We ran r2SCAN molecular dynamics on one impact of a neutral 25 eV Cl atom on (100)-oriented Si slab with a 2×1 reconstruction and every dimer atom singly terminated by Br (incident along the normal, aimed at a point 0.1 Å from the highest Si atom, on a line that passes 0.77 Å from Br 2.1 Å above the top and 0.10 Å from Si at the top, slab at 0 K, depths below the host's highest atom, negative above it) (remark: one trajectory, not a mean) and found that its ΔE_pot at 180 fs is 15.30 eV and its ΔE_pot at 600 fs is 9.90 eV.
When the recoil ejection of HfF from the surface of (001) face of monoclinic HfO2, reconstructed while bare and then modified by replacing O with 2 F at 11.4 per nm² (kick along the outward normal to the group HfF as a whole with ligands that it shared with its neighbours, which has 2 Hf-O, 4 Hf-F and 1 F-Hf bonds to the surface and whose Hf lies 1.22 Å below the highest atom, 1.06 nm² cell at 0 K, one trajectory after a recoil of 20.23 eV) is calculated with r2SCAN molecular dynamics (remark: may be off, as the trajectory didn't conserve energy well), the ΔE_pot at 349.18 fs is 14.59 eV and the ΔE_pot at 391.96 fs is 13.57 eV.